Computed values

formula & space group & system & functional & surface energy [J/m²] \\
\hline
Cs₆K₇ & P6₃/mmc, #194 & (112̄2) surface plane & r2SCAN+rVV10 & 0.13 \\